Crystal	Space group	System	Theory	Remark	Result
3C-SiC	F-43m	Nb on C's site, charge +1, Nb relaxed off the site, no free-carrier scattering	HSE06 (partly with r2SCAN force constants) + T-matrix and Boltzmann transport	the same calculation in r2SCAN missed its lab check on dopants that give free carriers; the defect's scattering is probably a little low; may not be converged in the phonon mesh; from a small supercell, whose images affect the defect strongly	lattice thermal conductivity at 300 K (1e17 defects/cm³) 535 W/(m K); lattice thermal conductivity at 300 K (1e18 defects/cm³) 494 W/(m K); lattice thermal conductivity at 300 K (1e19 defects/cm³) 356 W/(m K); lattice thermal conductivity at 300 K (1e20 defects/cm³) 166 W/(m K)
ZnInGaO4	R3m	Er atom occupying a Ga lattice site, ordered structure, neutral defects, concentration 1 × 10²⁰ cm⁻³, directionally averaged	HSE06 (partly with r2SCAN force constants) + T-matrix and Boltzmann transport	the same calculation in r2SCAN missed its lab check; the real, disordered material conducts heat much less well	lattice thermal conductivity at 300 K (free paths limited by boundaries to 20 nm) 5.11 W/(m K); lattice thermal conductivity at 300 K (free paths limited by boundaries to 100 nm) 8.58 W/(m K); lattice thermal conductivity at 300 K (free paths limited by boundaries to 1000 nm) 14.3 W/(m K)
diamond (C)	-	substitutional In impurity, charge state +1, 2 unpaired electrons, free-carrier scattering neglected	r2SCAN + T-matrix and Boltzmann transport	this method missed its lab check on dopants that give free carriers; leaves out scattering by the defect's spin or reorientation; rough, as it's largely extrapolated to long waves; rough, as its spin state depends on the k-points	lattice thermal conductivity at 300 K (1e21 defects/cm³) 88.3 W/(m K)